Simulation summary

When Ca<sub>6</sub>Bi<sub>2</sub>S<sub>9</sub> (space group C2/c) is calculated with r²SCAN, the shear modulus is 35 GPa and the Young's modulus E is 86 GPa.